- KLaZrTiO6 in I-4: DFT-r2SCAN (remark: doubtful: the cell and its end members may not have kept one structure) energy of mixing from KLaZr2O6 and KLaTi2O6 in the I-42m structure 9.767 meV/atom